Computed values

- Al2O3 [Pna21], (102) surface: r2SCAN surface energy 1.84 J/m²; vs experiment: Al2O3 (phase not stated): mean surface energy 0.905 J/m² (polycrystal)
- double perovskite Ba2MnWO6 [Fm-3m]: r²SCAN+U magnetic moment 0.00 μB per atom